Calculated properties

| compound | space group | observed | theory | result |
|---|---|---|---|---|
| seifertite (silicon dioxide) | Pbcn, orthorhombic | SiO2 (phase not stated): formation enthalpy -217.7 kcal/mol, or -3.147 eV/atom (298 K, crystalline) | RPA@r2SCAN | formation energy -2.89 eV/atom |
| MgPt6Sn | P4/mmm, tetragonal | - | MACE-MPA-0 (machine-learned potential) | elastic constant C44 78.76 GPa; Poisson's ratio (Hill average) 0.348; longitudinal speed of sound in a polycrystal 3.995 km/s; transverse speed of sound in a polycrystal 1.927 km/s; elastic Debye temperature 255.3 K |